Computed values

DFT-LDA predicts that hexagonal ReZrS<sub>2</sub>Te<sub>2</sub> (space group P-6m2) has a near-Fermi-level density of states (DOS, window half-width ≈ 0.2 eV) of 0.853 states/eV per atom, a spin polarisation near the Fermi level of 5.96 % and a highest spin magnetic moment among all atomic sites of 0.168 Bohr magnetons.